First-principles data

CoPtSi4 (space group P4/mmm), (101) surface, 12.8 Å film; PBEsol; surface energy 1.3 J/m2
B4 Ru1 Zn1(110) surface (space group Pmm2), slab thickness = 7.3 Å; PBE; surface energy 0.8 J/m2
GeSi3C3Sn (space group P3m1), (11-20) surface, 8.4 Å film; PET-OMat-S (machine-learned potential); surface energy 1.0 J/m2
ordered Ba0.5Sr0.5F2(11-20) surface (space group R-3m), slab thickness = 8.6 Å; LDA (remark: doubtful: it includes the strain energy of another functional's geometry); surface energy 0.5 J/m2
As2 Ni2 Sr1(101) surface (space group I4/mmm), slab thickness = 3.9 Å; rVV10 (remark: doubtful: it includes the strain energy of another functional's geometry); surface energy 0.8 J/m2
Co1 Ni2 Pd3(100) surface (space group C2/m), slab thickness = 19.2 Å; PET-OMat-S (machine-learned potential); surface energy 1.4 J/m2
Al2 As1 Ga1 P2(11-20) surface (space group P3m1), slab thickness = 3.9 Å; PW91 (remark: doubtful: it includes the strain energy of another functional's geometry); surface energy 0.6 J/m2
ThWB4 (space group Cmmm), (010) surface, 4.8 Å film; PBEsol; surface energy 2.7 J/m2
B2 TiCo(110) surface (space group Pm-3m), slab thickness = 6.3 Å; SevenNet-l3i5 (machine-learned potential); surface energy 1.4 J/m2
ordered Zr0.5Ti0.5O2(100) surface (space group I-4m2), slab thickness = 3.9 Å; r2SCAN+D3(BJ); surface energy 0.9 J/m2
Al1 Ru2 Ta1(110) surface (space group P4/mmm), slab thickness = 8.7 Å; PBE (remark: doubtful: it includes the strain energy of another functional's geometry); surface energy 2.3 J/m2
Al1 Ga2 Li3 O6(010) surface (space group C2/m), slab thickness = 4.3 Å; PBEsol; surface energy 1.8 J/m2